Simulation summary

We ran r2SCAN+rVV10 on C19H18O3 (#2) and found that its avg. Bader vol. (C) is 10.3 Å³, its avg. Bader vol. (H) is 6.6 Å³ and its avg. Bader vol. (O) is 15.1 Å³.
When Ba3BiP (#62) is calculated with r2SCAN+rVV10, the NN Ba–P separation is 3.14 Å and the NN Ba–Bi separation is 3.53 Å.
We ran DFT (r2SCAN) on Nb2Fe3Ga (#194) and found that its bulk modulus K is 164 GPa.
When Sr3LaV2O8 (#38) is calculated with r2SCAN+U shifted to the HSE06 gap, the n∞ is 2.45, the clamped-ion dielectric permittivity ε(∞) is 6.02, the birefringence Δn at long wavelengths is 0.513, the birefringence at 589 nm is 1.129, the direct absorption onset at α = 1 μm⁻¹ is 1.76 eV and the theoretical absorption edge offset above Eg is 0.00 eV.
We ran r2SCAN+rVV10 on YAuTe2 (#8) and found that its Y 4d PDOS per atom integrated over occupied states is 2.0, its Au 5d PDOS per atom integrated over occupied states is 9.7, its occupied Au 5d band centre relative to the VBM is -4.68 eV, its Te 5s PDOS per atom integrated over occupied states is 1.8, its occupied Te 5s band centre relative to the VBM is -11.34 eV and its Te 5p PDOS per atom integrated over occupied states is 4.5.
We ran DFT (r2SCAN) on Ir2CuSi (#225) and found that its CIELAB lightness is 76, its CIELAB a* (+ red, − green) is -1, its b* is 0.00 and its CIE 1976 a,b chroma is 1.
We ran r2SCAN+rVV10 on CsTlPdBr4 (#47) and found that its avg. Bader vol. (Cs) is 37.0 Å³, its avg. Bader vol. (Tl) is 31.7 Å³, its avg. Bader vol. (Pd) is 23.9 Å³ and its avg. Bader vol. (Br) is 36.4 Å³.
We ran r2SCAN+rVV10 on CrPSe3 (#2) and found that its avg. Bader vol. (Cr) is 10.8 Å³, its avg. Bader vol. (P) is 16.3 Å³ and its avg. Bader vol. (Se) is 27.9 Å³.
When Sr2CuAuAs2 (#187) is calculated with DFT (r2SCAN), the shear modulus μ is 38.7 GPa, the Young's modulus E is 96.5 GPa, the Poisson's ratio is 0.25, the calculated density is 6.84 g/cm³, the bulk modulus is 59.9 GPa and the elastic anisotropy (universal index) is 0.31.
When C12H44Cl6N6O4 (P-1) is calculated with r2SCAN+rVV10, the effective electron mass at 17° to the [1−10] direction is 1.1 m_0, the effective electron mass at 8° to the [110] direction is 1.2 m_0 and the conduction-band effective mass at 17° from the normal to the (001) plane is 3.9 m_0.
When Li2PaF6 (#162) is calculated with DFT (r2SCAN), the m*h,∥c is 45 m_0.
We ran DFT (r2SCAN) on tantalum dioxyfluoride (#74) and found that its energy offset between the first and second valence bands is 0.00 eV.